First-principles data

[r2SCAN+rVV10] InSnBSe5 in P3, no. 143: volume = 24.5 Å³/atom
[r2SCAN+rVV10] FeIn2Se3S in R-3m, no. 166: volume = 23.6 Å³/atom
[r2SCAN+rVV10] Ba2HfTiS6 in P21/c: volume = 23.2 Å³/atom
[r²SCAN] Mg3NbO5 in P1, no. 1: volume = 10.5 Å³/atom
[GGA-PBEsol] Fe5Pt3 in Cmmm, no. 65: volume = 13.0 Å³/atom
[r²SCAN] ordered AlAs0.5P0.5 in P-4m2, no. 115: volume = 21.7 Å³/atom
[r2SCAN+rVV10] Sb4As2Te3 in C2/m, no. 12: volume = 29.2 Å³/atom
[r2SCAN+rVV10] IrSF in R-3, no. 148: volume = 15.9 Å³/atom